{"formula": "CO on chlorinated α-phase Al₂O₃(0001), terminal Cl density 5.1 nm⁻², bridging OH density 5.1 nm⁻²", "case": "associative (non-dissociative) adsorption at 0.73 nm⁻²", "xc": "r²SCAN+rVV10", "shortest adsorbate-surface C(ads)···H(surf) contact (non-bonded) [Å]": 2.02, "largest C-O bond length change upon adsorption [Å]": -0.004}